Computed values

PBEsol run on orthorhombic Na2SnICl3 (Amm2) finished: average distance from Cl to its 4 nearest neighbors = 2.852 Å